formula  system  theory  remark  result
CH2OH adsorbed on Ru(0001) precovered with 5.9 C2H5 per nm²  1.02 nm² cell  RPBE//rev-vdW-DF2  the same calculation in rev-vdW-DF2 missed its lab check on clean surfaces  formation energy (against CH4(g), H2O(g) and H2(g)) 2.79 eV; change in adsorption energy from the clean surface (positive if weaker) 1.08 eV
Al(N(CH3)2)Cp adsorbed on Al-terminated Ni2Al3(10-11)  -  optB88-vdW//rev-vdW-DF2  the same calculation in rev-vdW-DF2 missed its lab check  formation energy (against Al(s), CH4(g), NH3(g) and H2(g)) 5.08 eV
NHN on Ir(100)  -  r²SCAN+rVV10//rev-vdW-DF2  the same calculation in rev-vdW-DF2 missed its lab check  formation energy (against NH3(g) and H2(g)) 0.84 eV
C vacancy near the interface of SiO2 on the (1-100) face of 4H-SiC  0.2 Å into the 4H-SiC from interface 1, at a site bonded to 1 O + 3 Si, Fermi level at the VBM of 4H-SiC, against graphite  HISS  one site in one model; the defect moves or rebonds away from this site; its rebonding leaves an atom further out short of a bond; not checked against measurements  formation energy (charge +1) -4.00 eV; formation energy (charge 0) -2.07 eV; formation energy (charge -1) 2.21 eV